DFT-PBEsol run on rhombohedral PtKRbH₂ (space group R3m, no. 160) finished: stiffness matrix element C33 = 26.71 GPa, stiffness matrix element C44 = 5.64 GPa, Poisson's ratio νH in the Hill approximation = 0.325, longitudinal sound speed in the polycrystalline material = 2.376 km/s, S-wave velocity of the polycrystalline material = 1.210 km/s, θD from elastic constants = 136.2 K